{"compound": "Y5Te5Se2", "space_group": "C2/m", "method": "r2SCAN+rVV10", "states at the Fermi level [per eV per atom]": 0.16}
{"compound": "Zn3Ag2", "space_group": "R-3m", "method": "r²SCAN", "states at the Fermi level [per eV per atom]": 0.26}
{"compound": "InZrY2", "space_group": "P4/mmm", "method": "r²SCAN", "states at the Fermi level [per eV per atom]": 0.66}
{"compound": "WTiC", "space_group": "P2_1/c", "method": "r²SCAN", "states at the Fermi level [per eV per atom]": 0.25}
{"compound": "Pd4AuSe", "space_group": "C2/c", "method": "r²SCAN", "states at the Fermi level [per eV per atom]": 0.57}
{"compound": "cobalt distannide", "space_group": "Cmce", "method": "r²SCAN", "states at the Fermi level [per eV per atom]": 0.34}
{"compound": "ZnNiYGe2", "space_group": "I-4m2", "method": "r²SCAN", "states at the Fermi level [per eV per atom]": 0.22}
{"compound": "Pd7Zr", "space_group": "I4/mmm", "method": "r²SCAN", "states at the Fermi level [per eV per atom]": 0.70}
{"compound": "Ti4Mo2Si5", "space_group": "Ibam", "method": "r²SCAN", "states at the Fermi level [per eV per atom]": 0.38}
{"compound": "ScCrRh4In2", "space_group": "P4/mmm", "method": "r²SCAN", "states at the Fermi level [per eV per atom]": 0.49}
{"compound": "Ag3Ti3S8", "space_group": "R-3m", "method": "r²SCAN", "states at the Fermi level [per eV per atom]": 0.34}
{"compound": "Zn5Sm", "space_group": "P6/mmm", "method": "r²SCAN", "states at the Fermi level [per eV per atom]": 0.31}
{"compound": "AlB", "space_group": "R3m", "method": "r²SCAN", "states at the Fermi level [per eV per atom]": 0.17}
{"compound": "Nb2BP", "space_group": "P63/mmc", "method": "r²SCAN", "states at the Fermi level [per eV per atom]": 0.27}
{"compound": "Zn15Rh2Ca2", "space_group": "R-3m", "method": "r²SCAN", "states at the Fermi level [per eV per atom]": 0.39}
{"compound": "La2PdCuSi2", "space_group": "P-6m2", "method": "r²SCAN", "states at the Fermi level [per eV per atom]": 0.30}
{"compound": "Sc2PdZn16", "space_group": "R3m", "method": "r²SCAN", "states at the Fermi level [per eV per atom]": 0.34}
{"compound": "Ru3MnTi4", "space_group": "P4/mmm", "method": "r²SCAN", "states at the Fermi level [per eV per atom]": 0.33}
{"compound": "PtRuMn6", "space_group": "P4/mmm", "method": "r²SCAN", "states at the Fermi level [per eV per atom]": 0.41}
{"compound": "Mg3Rh4Zn", "space_group": "R-3m", "method": "r²SCAN", "states at the Fermi level [per eV per atom]": 0.47}
{"compound": "CoMnB3", "space_group": "Cmcm", "method": "r²SCAN", "states at the Fermi level [per eV per atom]": 0.30}
{"compound": "tetragonal elemental tantalum", "space_group": "P-42_1m", "method": "r²SCAN", "states at the Fermi level [per eV per atom]": 0.69}
{"compound": "Y8C4Bi", "space_group": "C2/m", "method": "r²SCAN", "states at the Fermi level [per eV per atom]": 0.42}
{"compound": "Cu7O20Te2S2", "space_group": "P-1", "method": "r²SCAN", "states at the Fermi level [per eV per atom]": 0.19}